Computed values

With r2SCAN, we obtain for Li<sub>2</sub>AgVSe<sub>4</sub> in I-4 a r2SCAN gap without the coupling of 0.78 eV.
Calculations on SmPt2Ge2 in P4/nmm with r2SCAN yield a resistivity times mean free path along worst axis of 33.0 ×10⁻¹⁶ Ω m².
Calculations on CaY<sub>3</sub>Pt<sub>4</sub> in I4/mmm with r2SCAN yield a mean Bader basin volume (Ca) of 12.4 Å³, a mean Bader basin volume (Y) of 14.4 Å³ and a mean Bader basin volume (Pt) of 28.1 Å³.
Calculations on Nb2VB2 in P4/mbm with r2SCAN yield an interband ε2 (3 eV) of 18 and an interband ε2 (5 eV) of 13.
With r2SCAN+rVV10, we obtain for ordered Cs<sub>0.5</sub>Rb<sub>0.5</sub>AlBr<sub>4</sub> in R-3 an energy above hull of 7 meV/atom, a cohesive energy of 3.35 eV/atom and a density of 3.50 g/cm³.
With r2SCAN, we obtain for AcGaRuO<sub>6</sub> in P-31c a sizes of spin moments (with spin-orbit coupling, Ru) of 0.98 μB.
Calculations on LaRhAu in Pmma with r2SCAN yield a states at the Fermi level per eV per atom of its element (La 5d) of 0.55, a states at the Fermi level per eV per atom of its element (La 4f) of 0.055, a states at the Fermi level per eV per atom of its element (Rh 4d) of 0.63 and a states at the Fermi level per eV per atom of its element (Au 5d) of 0.094.
With r2SCAN, we obtain for PaFe<sub>2</sub>B<sub>6</sub> in Immm a states at the Fermi level per eV per atom of its element (Pa 6d) of 0.39, a states at the Fermi level per eV per atom of its element (Pa 5f) of 0.85, a states at the Fermi level per eV per atom of its element (Fe 3d) of 0.56 and a states at the Fermi level per eV per atom of its element (B 2p) of 0.077.
With r2SCAN, we obtain for Co5Pt in Cmmm a reflectance (450 nm) of 61 %, a reflectance (550 nm) of 64 %, a reflectance (633 nm) of 65 % and a reflectance (650 nm) of 66 %.
With r2SCAN, we obtain for Ba3AgGa4 in Pmmn a states at the Fermi level of 0.33 per eV per atom.
With r2SCAN, we obtain for V<sub>8</sub>Zn in I4/mmm a formation energy of -0.01 eV per atom.
Calculations on IrCu<sub>3</sub>Zn in P2<sub>1</sub>/m with r2SCAN yield a formation energy of 0.01 eV per atom.